dissociation of TaF₅* into TaF₄* and F* on the Si-terminated TaSi₂(101̄2) surface precovered with 15.7 Si atoms/nm², 1.53 nm² cell by RPBE//rev-vdW-DF2 (remark: the layer has a lower arrangement that the search missed; the surface itself rearranges; the layer is metastable) -> E_TS relative to the gas-phase reactant -0.10 eV, E_TS(covered) − E_TS(clean), both relative to the gas phase -0.80 eV